| Crystal | Space group | System | Method | Remark | Result | expt. |
|---|---|---|---|---|---|---|
| Y<sub>5</sub>Si<sub>4</sub> | P4<sub>1</sub>2<sub>1</sub>2 | - | r²SCAN | - | volumetric mass density 4.40 g/cc; energy relative to the most stable decomposition products 11 meV/atom; crystal binding energy relative to isolated atoms 5.20 eV/atom; density of states at the Fermi energy 0.79 per eV per atom | Y5Si4 (phase not stated): density = 4.51 g/cm³ (X-ray) |
| Ga<sub>3</sub>Cu<sub>5</sub>La<sub>2</sub> | Ibam | - | r²SCAN | - | magnetic moment per atom 0.0 μB per atom | - |
| gamma-Li<sub>3</sub>PS<sub>4</sub> | - | - | HSE | - | computed band gap 3.9 eV | - |
| GaTi<sub>4</sub>N<sub>2</sub> | P6<sub>3</sub>/mmc | (10-11) facet | r²SCAN | - | work function φ 3.8 eV | - |
| MnGe<sub>2</sub>Se<sub>4</sub> | C2/m | - | HSE | - | computed minimum direct energy gap 1.29 eV | - |
| Mg2SiSe4 | Pnma | - | DD-r2SCANH with spin-orbit coupling | - | computed band gap 3.6 eV | - |
| HgCu<sub>2</sub>GeSe<sub>2</sub>S<sub>2</sub> | C2 | - | HSE | - | magnetic moment per atom 0.0 μB per atom | - |
| Pt<sub>3</sub>Pd<sub>5</sub> | R-3m | interstitial H (H<sub>i</sub>) | r²SCAN | - | binding energy of an extra hydrogen atom to the host lattice -0.04 eV; relaxation volume of one H interstitial 3.1 Å³; ΔM<sub>tot</sub> of the cell on adding one H atom -1.07 Bohr magnetons | - |
| Mg<sub>32</sub>BC<sub>15</sub> | Im-3m | - | r2SCANh | - | volumetric mass density 2.50 g/cc; energy relative to the most stable decomposition products 203 meV/atom | - |
| Sc<sub>3</sub>Sb<sub>2</sub>Te | P-3m1 | - | r²SCAN | - | modulus of rigidity (G) 42 GPa; elastic modulus 104 GPa | - |
| Cd<sub>3</sub>AuCa<sub>4</sub> | P4/mmm | - | r²SCAN | - | K<sub>0</sub> 39 GPa | - |
| 4Hc-TaSe<sub>2</sub> | - | - | r2SCAN+rVV10 | the magnetic order is undecided | maximum local moment m<sub>max</sub> 0.40 Bohr magnetons | - |